Computed values

- orthorhombic C2H6KN4O4P(110) slab (Fdd2), H termination above O, N, C (out of CH2), 2 H (out of CH2), H, ON, OH2, 2 N and O: r2SCAN+rVV10 surface energy 0.35 J/m2
- monoclinic LiSr2Al(CN2)4(11-1) slab (C2/c), 2 Sr termination above N: DFT (r2SCAN) surface energy 0.58 J/m2